{"compound": "MnP-type nickel monosilicide", "space_group": "Pnma, No. 62", "lab value": "formation enthalpy -83.9 kJ/mol, or -0.435 eV/atom (298 K)", "method": "optB86b-vdW", "remark": "doubtful: it includes the strain energy of another functional's geometry", "formation energy [eV atom⁻¹]": -0.50}
{"compound": "intermetallic Sc4HfCu5", "space_group": "P4/mmm, No. 123", "method": "MS1", "remark": "doubtful: it includes the strain energy of another functional's geometry", "formation energy [eV atom⁻¹]": -0.28}
{"compound": "Al3GaP2As2", "space_group": "P-1", "method": "r²SCAN+D4", "formation energy [eV atom⁻¹]": -0.34}
{"compound": "intermetallic Co2Pt4CuAl", "space_group": "Cm, No. 8", "method": "PET-OMat-S (machine-learned potential)", "formation energy [eV atom⁻¹]": -0.24}
{"compound": "intermetallic Co7Cu3", "space_group": "P-6m2, No. 187", "method": "MACE-MPA-0 (machine-learned potential)", "formation energy [eV atom⁻¹]": 0.08}
{"compound": "CsRb2Ag3AsP", "space_group": "R3m, No. 160", "method": "DFT (LDA)", "formation energy [eV atom⁻¹]": -0.36}
{"compound": "hafnium zirconium titanium selenide (Hf2Zr2TiSe10)", "space_group": "Cm, No. 8", "system": "freestanding sheet, layer number N = 1", "method": "r²SCAN+D3(BJ)", "formation energy [eV atom⁻¹]": -1.41}
{"compound": "IrPTe", "space_group": "P2_1/c, No. 14", "method": "DFT-PBEsol", "formation energy [eV atom⁻¹]": -0.55}
{"compound": "CaNiAsN", "space_group": "P4/nmm", "method": "DFT (r2SCAN)", "formation energy [eV atom⁻¹]": -0.77}
{"compound": "La2Ir2RhHg", "space_group": "C2/m", "method": "DFT (r2SCAN)", "formation energy [eV atom⁻¹]": -0.57}
{"compound": "Ag3Br4Cl", "space_group": "Cm, No. 8", "method": "PET-OMat-S (machine-learned potential)", "formation energy [eV atom⁻¹]": -0.46}
{"compound": "intermetallic Co4NiCu2", "space_group": "R-3m, No. 166", "method": "DFT-PBEsol", "formation energy [eV atom⁻¹]": 0.04}